Simulation summary

- interstitial hydrogen segregated at the MoSi₂(110)/Si(111) interface, 1.95×10¹⁴ per cm²: HSE06 (remark: the contact is strongly strained; an idealized interface; the same calculation in r2SCAN failed its lab check) segregation energy (from the interior of Si) -1.72 eV, segregation energy (from the interior of MoSi2) -1.31 eV, partition energy (inside MoSi2 less inside Si) -0.41 eV
- Ba₀.₅Sr₀.₅Hf₀.₅Sn₀.₅O₃/Ba₀.₅Sr₀.₅ZrO₃ heterostructure on Ba₀.₅Sr₀.₅Hf₀.₅Sn₀.₅O₃(001): a dielectric-dependent hybrid+SOC hole barrier from the first layer into the second -0.133 eV, calculated first layer's gap 6.613 eV, calculated second layer's gap 5.488 eV